Formula; System; Method; Remark; Result
amorphous In-Ga-Zn-O (In:Ga:Zn = 2:1:3); O atom (bonded to 2 In and 1 Ga at 1.83 to 2.16 Å), pristine, quenched model 5; DFT (r2SCAN); "such values missed their lab check; a learned potential made the glass"; "electric quadrupole coupling constant C_Q of the O-17 nucleus 3.85 MHz; EFG tensor asymmetry 0.81"
amorphous Ga-Zn-O with Ga:Zn = 2:1; "O atom (bonded to 2 Ga and 1 Zn; 2.48 Å from the defect) at interstitial H (charge -1; as a hydroxyl; nearest metals Ga at 2.5 Å, Zn at 2.6 Å, Ga at 2.7 Å, Zn at 2.7 Å and Zn at 2.9 Å)"; DFT (r2SCAN); "such values missed their lab check; a learned potential made the glass; metals trap two of the electrons; includes a lasting rearrangement of the glass"; "electric quadrupole coupling constant C_Q of the O-17 nucleus 4.01 MHz; EFG tensor asymmetry 0.52"
amorphous In-Ga-Zn-O (In:Ga:Zn = 1:3:6); "O atom (bonded to 1 Ga and 3 Zn; 3.95 Å from the defect) at an O vacancy with one H 4.0 Å away (charge -1; as H on metal; the missing O was bonded to 2 Ga and 2 Zn; the metals nearest to the vacant site are Ga at 1.3 Å, Zn at 1.8 Å, Zn at 2.0 Å, Zn at 3.1 Å and Ga at 3.6 Å)"; DFT (r2SCAN); "such values missed their lab check; a learned potential made the glass; metals trap two of the electrons, and in HSE06 such forms are almost never as stable as charge +1; includes a lasting rearrangement of the glass"; "electric quadrupole coupling constant C_Q of the O-17 nucleus -2.65 MHz; EFG tensor asymmetry 0.30"
amorphous In-Ga-O with In:Ga = 1:1; "O atom (bonded to 1 In and 2 Ga; 2.76 Å from the defect) at an O vacancy holding two H (charge 0; as two H on metals; the missing O was bonded to 3 In and 1 Ga; nearest metals In at 1.9 Å, In at 2.1 Å, Ga at 2.4 Å, In at 2.5 Å and In at 3.9 Å)"; LAK on r2SCAN geometries; "such values missed their lab check; a learned potential made the glass"; electric quadrupole coupling constant C_Q of the O-17 nucleus 4.10 MHz